Simulation summary

1. (001) monoclinic Mg6Pt5Ag surface [P2/m, No. 10], 6.8-Å-thick slab: GGA-PBEsol (remark: doubtful) DOS within ~0.2 eV of EF 0.306 states/eV per atom